DFT results

tetragonal Pd<sub>4</sub>Se(100)/rhombohedral GaF<sub>3</sub>(10-11) stack by r2SCAN+rVV10 (remark: this method failed a lab check: work of separation) -> work of separation per unit area 1.01 J/m2
P42/mnm FeGa3(001) on Fd-3m Si(100) by r2SCAN+rVV10 -> work of separation per unit area 2.49 J/m2, minimum atom–atom distance between film and substrate 2.18 Å, interface dipole barrier -0.63 eV
C2/c Pd5B2(11-1) on I4/mcm V5Si3(101) by r2SCAN+rVV10 -> work of separation per unit area 3.85 J/m2, minimum atom–atom distance between film and substrate 2.13 Å, Φ(Pd<sub>5</sub>B<sub>2</sub>) − Φ(V<sub>5</sub>Si<sub>3</sub>) 0.99 eV
cubic MgSe<sub>2</sub>(100)/ε-GaSe(0001) stack by r2SCAN+rVV10 -> work of separation per unit area 0.22 J/m2, minimum atom–atom distance between film and substrate 3.37 Å, interface dipole barrier 0.11 eV
cubic GeTe(100)/cubic GaAs(110) stack by r2SCAN+rVV10 -> work of separation per unit area 0.67 J/m2, minimum atom–atom distance between film and substrate 2.52 Å, interface dipole barrier -0.86 eV
I-42d CuInS2(110) on P31c Si3N4(10-10) by r2SCAN+rVV10 -> work of separation per unit area 1.68 J/m2, minimum atom–atom distance between film and substrate 2.06 Å, interface dipole barrier 0.84 eV
monoclinic CuAl(001)/cubic LaH<sub>2</sub>(111) stack by r2SCAN+rVV10 -> work of separation per unit area 1.90 J/m2, minimum atom–atom distance between film and substrate 1.65 Å, Φ(CuAl) − Φ(LaH<sub>2</sub>) 1.90 eV
rhombohedral NaScO<sub>2</sub>(0001)/cubic Cu<sub>3</sub>VS<sub>4</sub>(110) stack by r2SCAN+rVV10 -> work of separation per unit area 1.28 J/m2, minimum atom–atom distance between film and substrate 1.93 Å, interface dipole barrier -5.75 eV
Im-3m Na(111) on Fm-3m NiSi2(111) by r2SCAN+rVV10 -> work of separation per unit area 1.36 J/m2, minimum atom–atom distance between film and substrate 2.88 Å, Φ(Na) − Φ(NiSi<sub>2</sub>) -2.01 eV
bcc K(110)/tetragonal MnIr(112) stack by r2SCAN+rVV10 -> work of separation per unit area 1.21 J/m2, minimum atom–atom distance between film and substrate 3.22 Å, Φ(K) − Φ(MnIr) -1.95 eV
tetragonal CoPt(101)/hexagonal AlB<sub>2</sub>(0001) stack by r2SCAN+rVV10 -> work of separation per unit area 4.10 J/m2, minimum atom–atom distance between film and substrate 2.31 Å, Φ(CoPt) − Φ(AlB<sub>2</sub>) 0.72 eV
pyrite-type PdSb<sub>2</sub>(100)/anti-Ruddlesden–Popper Ca<sub>4</sub>Bi<sub>2</sub>O(001) stack by r2SCAN+rVV10 (remark: this method failed a lab check: work of separation) -> work of separation per unit area 0.90 J/m2
orthorhombic MoO<sub>3</sub>(100)/cubic RbI(110) stack by r2SCAN+rVV10 -> work of separation per unit area 0.23 J/m2, minimum atom–atom distance between film and substrate 2.92 Å, interface dipole barrier 0.92 eV
hexagonal Sc<sub>2</sub>O<sub>2</sub>S(0001)/cubic InP(100) stack by r2SCAN+rVV10 -> work of separation per unit area 0.44 J/m2, minimum atom–atom distance between film and substrate 2.30 Å, interface dipole barrier -0.56 eV
A15 Cr<sub>3</sub>Si(110)/cubic SrPd<sub>2</sub>(110) stack by r2SCAN+rVV10 -> work of separation per unit area 3.46 J/m2, minimum atom–atom distance between film and substrate 2.50 Å, Φ(Cr<sub>3</sub>Si) − Φ(SrPd<sub>2</sub>) 0.38 eV
rutile RuO<sub>2</sub>(110)/stannite Cu<sub>2</sub>CdGeTe<sub>4</sub>(001) stack by r2SCAN+rVV10 (remark: this method failed a lab check: work of separation) -> work of separation per unit area 0.87 J/m2
I41/amd CaCrO4(101) on C2/m SrBi2O4(100) by r2SCAN+rVV10 -> work of separation per unit area 0.47 J/m2, minimum atom–atom distance between film and substrate 2.41 Å, interface dipole barrier 0.09 eV
cubic SrF<sub>2</sub>(111)/trigonal CaO<sub>2</sub>H<sub>2</sub>(0001) stack by r2SCAN+rVV10 -> work of separation per unit area 0.43 J/m2, minimum atom–atom distance between film and substrate 1.68 Å, interface dipole barrier 1.21 eV
In(101)/MoN-terminated δ-MoN-structured MoN(11−20) interface by r2SCAN+rVV10 -> interface separation energy 2.09 J/m2, work of adhesion W<sub>ad</sub> (at most 2γ_metal) 1.03 J/m2, angle of contact 0 deg, interfacial distance 2.21 Å
Fm-3m Rh(111) on R-3c GaF3(01-12) by r2SCAN+rVV10 (remark: this method failed a lab check: work of separation) -> work of separation per unit area 0.56 J/m2
V(110)/SiC(110) (zinc blende type) interface by r2SCAN+rVV10 (remark: this method failed its lab check) -> interface separation energy 4.57 J/m2, work of adhesion W<sub>ad</sub> (at most 2γ_metal) 4.57 J/m2, angle of contact 56 deg
hexagonal TaB<sub>2</sub>(10-11)/trigonal La<sub>2</sub>O<sub>3</sub>(01-11) stack by r2SCAN+rVV10 (remark: this method failed a lab check: work of separation) -> work of separation per unit area 1.26 J/m2
Pm-3m LaZn(110) on P2/c InTaO4(110) by r2SCAN+rVV10 (remark: this method failed a lab check: work of separation) -> work of separation per unit area 2.82 J/m2
bcc Mo(110)/tetragonal CuGaS<sub>2</sub>(101) stack by r2SCAN+rVV10 (remark: this method failed a lab check: work of separation) -> work of separation per unit area 2.30 J/m2